DD-RSH-CAM run on rock-salt magnesia, Li replacing Mg (remark: a lower state may be missing; the carriers may be the host's own; a charge may not be stable; a further charge may be stable; this method missed its lab check) finished: most positive stable charge state = 1 e